At the LDA level, a neutral F interstitial in 3C-SiC (F-43m) (54-atom cell, Si-rich) shows an E_form of 1.98 eV. According to PET-OMAD-S (machine-learned potential), a neutral Se interstitial in Cd2SSe (P3m1) (36-atom cell, from the pure elements) has an E_form of 1.48 eV. At the PBE level, neutral antisite Zr on the Al sublattice (next to 8 Al, 3 W and 1 Zr) in ZrWAl₆ (C2/m) (+1% biaxial strain in the (001) plane ({101} in the parent tetragonal cell), 24-atom supercell, referenced to the pure elements) (remark: doubtful: it includes the strain energy of another functional's geometry) shows an E_form of 1.49 eV. At the SCC-DFTB (tight binding) level, the neutral vacancy in Si (pure-element reservoirs, 32-atom supercell) (remark: doubtful) shows an E_form of 4.49 eV. Experimentally, Si (Fd-3m) has a vacancy formation energy of 3.6 eV (EPR). According to LAK, a neutral Hf vacancy (next to 4 C and 2 N) in Hf4C3N (Pm-3m) (32-atom cell, from the pure elements) (remark: doubtful: it includes the strain energy of another functional's geometry) has an E_form of 6.31 eV. At the PBE level, a neutral Si vacancy in LiCrSi2O6 (C2/c) (40-atom cell, from the pure elements) shows an E_form of 8.71 eV. According to MACE-MPA-0+D3(BJ) (machine-learned potential), a neutral W-site vacancy (site 2 of 4) in ordered WSe₁.₇₅Te₀.₂₅ (P3m1) (pure-element reservoirs, 36-atom supercell) has an E_form of 3.18 eV. At the r2SCAN+SOC level, a neutral Zr-site vacancy in ZrTa₂C₃ (P3̄m1) (pure-element reservoirs, 24-atom supercell) (remark: doubtful: it includes the strain energy of another functional's geometry) shows an E_form of 5.91 eV. According to PBE, a neutral Te-site vacancy (next to 1 Bi and 2 Sb) in a sheet of Bi₂InSbTe₆ (pure-element reservoirs, 20-atom supercell) (remark: doubtful) has an E_form of 1.06 eV. According to MACE-MPA-0+D3(BJ) (machine-learned potential), a neutral H interstitial in willemite-II Si₃N₄ (28-atom supercell, Si-rich conditions) has an E_form of 0.22 eV. According to PBEsol, a neutral O interstitial in AlP (Imm2) (32-atom supercell at -1% equibiaxial strain parallel to (110), Al-rich growth conditions) (remark: doubtful) has an E_form of -1.81 eV. According to PBEsol, a neutral Sn interstitial in ordered Ca₃Sn₀.₅Ge₀.₅O (Fm3̄m) (pure-element reservoirs, 30-atom supercell) has an E_form of 2.30 eV. At the rVV10 level, a neutral Si vacancy (site 3 of 7) in GeSi7 (P3m1) (32-atom cell, Si-rich) (remark: doubtful: it includes the strain energy of another functional's geometry) shows an E_form of 2.58 eV. According to optB88-vdW, a neutral Ge-on-Sn antisite (next to 2 Ge and 2 Si) in Sn3Si3Ge10 (Imm2) (32-atom cell, from the pure elements) (remark: doubtful: it includes the strain energy of another functional's geometry) has an E_form of -0.12 eV. At the vdW-DF-C09 level, a neutral Sc-site vacancy in ordered Sc₀.₂₅In₀.₂₅Al₀.₅N (P3m1) (pure-element reservoirs, 32-atom supercell) (remark: doubtful: it includes the strain energy of another functional's geometry) shows an E_form of 10.15 eV. At the MACE-MPA-0+D3(BJ) (machine-learned potential) level, a neutral As vacancy (site 4 of 6) in Ga5BAs6 (P3m1) (48-atom cell, from the pure elements) shows an E_form of 1.43 eV.